First-principles data

PBEsol predicts that ZrSiC2 (R3m) has a direction-averaged hole mass m$_h$ (harmonic mean) of 0.785 m₀. LAK predicts that ScAlN2 (R3m) (+1.6% uniaxial strain along [1-100]) has a computed E$_g$ (direct) of 3.781 eV.